Ag2CdCl4 (C2/m) by MACE-MPA-0 (machine-learned potential) -> lowest optical phonon frequency at Γ (imaginary shown as negative) 31.97 cm⁻¹